Calculated properties

Compound & Symmetry & Functional & Remark & Result & measured \\
\hline
RuPS(210) slab & P2$_1$3, #198 & r²SCAN+rVV10 & perhaps lowered by a distortion & surface energy σ 0.98 J/m^2 & - \\
α-aluminum(III) oxide & - & diffusion Monte Carlo on cohesion (with LDA's fixed nodes) & - & DMC cohesive energy 6.48 eV atom⁻¹ & cohesive energy = 6.38 eV per atom (rhombohedral, atomization enthalpy at 298 K, thermochemical cycle) \\
SnInAgS$_4$ & Imma, #74 & r²SCAN & - & elastic shear modulus 24 GPa; modulus of elasticity 64.5 GPa & - \\
CuNi9O10 & P-1 & spin-polarised G0W0 from HSE06 (with r²SCAN+U's spin-orbit coupling added) & - & HSE06+G0W0+SOC energy of the lowest empty d level relative to the conduction band minimum 0.00 eV & - \\
B1 burnt lime & - & AFQMC on cohesion (with the RPA's size correction) & - & E$_{coh}$ (AFQMC) 5.52 eV atom⁻¹; correlation share of E$_{coh}$ 32.9 % & cohesive energy = 5.43 eV per atom \\
ScCaSb & I4/mmm, #139 & r²SCAN & - & average volume per atom 27.7 Å3/atom & - \\
PtY$_3$ & Pnma, #62 & r²SCAN & - & crystallographic density D$_x$ 6.84 g cm⁻³; decomposition energy (negative if stable) -7 meV/atom; cohesive energy (E$_{coh}$) 5.27 eV atom⁻¹; density of states at the Fermi level 0.97 per eV per atom & - \\
ZnSnF6 & Fm-3m & r²SCAN & - & formation energy from the elements -2.67 eV atom⁻¹ & - \\
Ga4TiO8 & C2/m & HSE & - & formation energy from the elements -2.25 eV atom⁻¹ & - \\
V$_3$K$_3$O$_8$ & P$\bar{3}$m1, #164 & r²SCAN+U & - & average volume per atom 14.5 Å3/atom & - \\
cubic rubidium hexaiodostannate(IV) & - & AFQMC on cohesion (against r²SCAN+rVV10) & - & AFQMC correction to E$_{coh}$ -0.01 eV atom⁻¹ & - \\
Mg$_5$SeS$_4$(101) slab & C2/m, #12 & r²SCAN & - & surface energy σ 0.46 J/m^2 & - \\
Mo2BC & Cmcm & the RPA on the rivals' mixture (on r²SCAN's orbitals) & - & RPA energy with respect to decomposition products 54 meV/atom & - \\
Mo$_5$B$_6$ & Cmmm, #65 & r²SCAN & - & bulk modulus 324 GPa & - \\
Pr$_4$CoSn$_8$ & No. 25 & r²SCAN & - & bulk modulus 59 GPa & - \\
TiBa$_2$S$_4$ & Pnma, #62 & r²SCAN+rVV10 & - & bulk modulus 39 GPa & - \\
Na$_3$OI & Pm$\bar{3}$m, #221 & r²SCAN & - & formation energy from the elements -1.43 eV atom⁻¹ & - \\
BiCdP & C2, #5 & HSE06 with spin-orbit coupling & - & SOC-induced band gap narrowing (HSE06) 0.00 eV & - \\
Mg$_2$Rb$_2$S$_3$ & C2/m, #12 & HSE & - & calculated E$_g$ (direct) 3.44 eV & - \\
SrNi2Ge2 & I4/mmm & r²SCAN & - & average volume per atom 17.8 Å3/atom & - \\
Mo$_2$Nb$_3$ & I4/mmm, #139 & r²SCAN & - & bulk modulus 213 GPa & - \\
AlZnSbTe & R3m, #160 & r²SCAN+rVV10 & - & bulk modulus 55 GPa & - \\
CuK$_2$P(100) slab & Cmcm, #63 & r²SCAN & - & surface energy σ 0.30 J/m^2 & - \\
Ti4SiN3 & P63/mmc & GGA-PBEsol & - & formation energy from the elements -1.64 eV atom⁻¹ & - \\